Computed values

TiNbS4 (R-3m) | DFT-r2SCAN | density of states within about 0.2 eV of the Fermi energy 0.549 states/eV per atom